Calculated properties

CuO in P4₂/mmc, No. 131, copper-site gallium, on 1 of 16 sublattice sites by HISS (remark: doubtful: the cells may differ in a second way, such as a distortion that only some of them made, so their differences needn't come from the stated change) => electronic density of states near the Fermi level (within about 0.4 eV) 0.227 states/eV per atom
BaCu₃S₃ in R-3, No. 148, neutral sulfur on the copper site, 28 atoms/cell by optB88-vdW => electronic density of states near the Fermi level (within about 0.4 eV) 0.618 states/eV per atom